Simulation summary

formula & space group & system & method & remark & computed E$_{gap}$ [eV] \\
\hline
Cd$_5$Hg$_2$STe$_6$ & Cm & (001) plane strained biaxially by +2.4%, remaining dimensions unchanged & optPBE-vdW & doubtful: the gap is so narrow that the bands may be crossed or inverted & 0.04 \\